Calculated properties

Within rev-vdW-DF2//r²SCAN+rVV10, the reaction O(surface) + 2 HCl(g) → 2 Cl(surface) + H2O(g) on initially bare amorphous InGaZnO4 surface after substitution of 2 Cl for each of 0.9 O atoms per nm² (1.16 nm² cell) (remark: not checked against measurements; one patch of a glass that a learned potential made) is found to have an average reaction energy from zero to this coverage of -2.68 eV.
Within LC-ωPBE-D3(BJ)/SMD//B3LYP-D4, the aqueous reaction HF + Si(NH2)3(CH2SiH3) → SiH3(CH3) + SiF(NH2)3 (undissociated molecules at 1 mol/L in pure water, no explicit solvent) (remark: checked against only a few measurements; the continuum hydrates HF too weakly) is found to have a free energy of reaction ΔGr (T = 25 °C) of -141.3 kJ/mol.
Within r²SCAN+rVV10, the reaction O-H* + SnCl4 → O-SnCl3* + HCl on amorphous Si2N2O with 1.7 NH2, 3.4 OH and 3.4 NH per nm² (1.18 nm² cell) (remark: its edge-sharing tetrahedra may be unusually reactive; one patch of a glass that a learned potential made; the slab has a lower form) is found to have a d(Sn–O) of the new bond in the product of 1.96 angstrom.
the reaction NiCp(NO)* + H* → Ni(NO)* + CpH* on Al/Ni-terminated NiAl(110) was studied in rev-vdW-DF2 (remark: this method puts whole depositions too far uphill), where its ΔrE for separately adsorbed species equals 1.42 eV.
A C atom (in C6H17N2OZr; bonded to 2 H, N and C; one of 2 alike) of the adsorbed product of the step O-Zr(NEtMe)3* + H2O → O-Zr(NEtMe)2(OH)* + HNEtMe (earlier: Zr(NEtMe)4 binds at O-H and loses NEtMe as HNEtMe) on α-cristobalite SiO2(101) with 4.9 single silanols per nm² (coverage 0.61 per nm²) was studied in HSE06 ΔSCF on r²SCAN+rVV10 geometries (remark: its lab check passed, but had no case like this; the product may have lower forms), where its C 1s core-level binding energy (CLBE, from the surface's pre-adsorption vacuum level, aligned to one measured peak) equals 290.67 eV.
Within LAK on r²SCAN geometries, an O atom (bonded to 2 Ga; 3.84 Å from the defect) at interstitial H (charge +1; as a hydroxyl; nearest metals Zn at 2.5 Å, Zn at 2.7 Å, Zn at 2.8 Å, Ga at 2.8 Å and Ga at 3.1 Å) in amorphous Ga-Zn oxide (Ga:Zn = 1:2) (remark: such values missed their lab check; a learned potential made the glass; includes a lasting rearrangement of the glass; the sign means little, as η is near 1) is found to have a ¹⁷O quadrupolar coupling constant C_Q of -4.37 MHz.
Within ωB97M-V/SMD//B3LYP-D4, the aqueous cleavage of the Hf-O bond of Hf(OH)3-OSi(OH)3 (a cluster model of a silicate of Hf) by OH⁻ (3 further explicit waters, etchant at 1 mol/L, hydrolysis) (remark: this method missed its lab check; the metal has fewer neighbors than in many solids, so may react far more easily than its film; the metal may hold too few waters; ωB97M-V's barriers on metals are below measured ones; forms with a further bridge, which can be much lower, were left out) is found to have a contribution of the gas-phase electronic energy to Δ‡G at T = 25 °C of 29.3 kJ/mol, a continuum solvation contribution to the Gibbs energy of activation at 25 °C of 23.0 kJ/mol, a ZPE correction to the activation free energy at 25 °C of -0.4 kJ/mol, a thermal enthalpy term in the activation free energy at 25 °C of -4.0 kJ/mol and a -TΔS term in the Gibbs free energy barrier at 25 °C of 7.4 kJ/mol.
Within r²SCAN-D4//PBE0-D3(BJ), the gas-phase reaction InCp + H2O → In(OH) + CpH (remark: not checked against measurements; the saddle lies below the separated products; the barrier from the reactants' complex may be much higher) is found to have a single-step enthalpy barrier at 298 K from separated reactants of 45.7 kJ/mol.
the gas-phase reaction Hf(OMe)3(SMe) → Hf(OMe)3 + SMe was studied in a collision-limit estimate on ωB97M-V//PBE0-D3(BJ) (remark: not checked against measurements), where its log10 of an upper bound on the high-pressure rate constant in s⁻¹ at 200 °C equals -20.8, its log10 of an upper bound on the high-pressure rate constant in s⁻¹ at 300 °C equals -13.6 and its log10 of an upper bound on the high-pressure rate constant in s⁻¹ at 400 °C equals -8.6.
A vacancy–fluorine defect pair (Va_Ga–F_O) in beta-Ga2O3 in C2/m (charge -1, spin 1/2, on the Ga site with 4 O at a mean 1.84 Å and the O site with 3 Ga at a mean 1.91 Å, about Cs symmetry, nucleus: F with 2 Ga at 1.95 to 1.96 Å, part of the defect, 6.31 Å from the atom with the most spin) was studied in HSE06 hybrid DFT (remark: in a test radical the isotropic part was over 25% off the all-electron value), where its smallest-magnitude principal value of the ¹⁹F hyperfine tensor equals -0.12 MHz, its principal fluorine-19 hyperfine coupling of intermediate magnitude equals 0.40 MHz, its largest-magnitude principal value of the ¹⁹F hyperfine tensor equals 0.65 MHz and its core-electron contribution A1c to the ¹⁹F Fermi contact term equals -0.02 MHz.
The reaction CHO2* → H* + CO2 at a full inhibitor layer of HCOOH (bound by HCOOH → CHO2* + ½ H2; 6.7 per nm²) on bare Cu(111) (1.48 nm² cell) was studied in transition-state theory on r²SCAN+rVV10 (remark: this method missed its lab check on layers' densities and losses; other bonds change too), where its Ea for desorption of the gaseous product (Arrhenius, 250 °C) equals 0.40 eV, its log10 A (s⁻¹) for desorption of the gaseous product at 250 °C equals 14.9 and its 250 °C desorption rate constant of the gaseous product, as log10(k/s⁻¹) equals 11.0.
lutetium-doped Hf0.5Zr0.5O2 in the polar Pca2_1 phase, Lu on 6.25% of cation sites with compensating V_O on 1.56% of O sites ((001) film at -2% biaxial strain, one quasi-random Hf15Zr15Lu2O63 cell) was studied in HSE06 on r²SCAN+rVV10 geometries (remark: not checked against measurements), where its theoretical Eg (counting any defect levels) equals 4.9 eV.
Within r²SCAN on HSE06 geometries, substitutional palladium (Pd_Si) in Si (charge -1, spin 1/2, about C1 symmetry, nucleus: Si with 3 Si at 2.34 to 2.38 Å and 1 Pd at 2.36 Å, 2.36 Å from the atom with the most spin) (remark: not the lowest state that a search found; the ground state is unsure; rough, as it's sensitive to the k-mesh; the isotropic part lacks core polarization) is found to have a Fermi-contact hyperfine coupling a for silicon-29 of -115 MHz and an axial component b of the ²⁹Si hyperfine tensor (A∥ = a + 2b) of -16.0 MHz.
Within r2SCAN meta-GGA, an O atom (bonded to 1 In, 1 Ga and 1 Zn; 2.56 Å from the defect) at an O vacancy holding two H (charge 0; as two H on metals; the missing O was bonded to 1 In and 3 Zn; nearest metals Zn at 1.9 Å, Zn at 2.1 Å, Zn at 2.3 Å, In at 2.6 Å and Zn at 3.1 Å) in amorphous In-Ga-Zn oxide (In:Ga:Zn = 1:1:4) (remark: such values missed their lab check; a learned potential made the glass) is found to have a ¹⁷O quadrupolar coupling constant C_Q of 2.62 MHz and a ηQ of 0.30.
Within optB88-vdW//r²SCAN+rVV10, ZrCl4 adsorbed on amorphous Si3N4 surface with 4.3 NH2 nm⁻² and 4.3 NH nm⁻² (1.16 nm² cell) (remark: not checked against measurements; one patch of a glass that a learned potential made; the slab has a lower form) is found to have a molecular E_ads, negative for exothermic adsorption of -2.04 eV.
Within r²SCAN+rVV10, the GaN(10-10)-supported Al_2 cluster (bare support) (lowest form found, unreacted with the surface) (remark: this method missed its lab check) is found to have a per-atom dissociation energy of the supported cluster into isolated adatoms of 0.31 eV, an energy cost of splitting off one atom as an isolated adatom of 0.62 eV, an energy per metal atom referenced to the bulk phase of the metal of 0.34 eV and an Eb = (E_slab + n E_atom − E_cluster/slab)/n of 3.40 eV.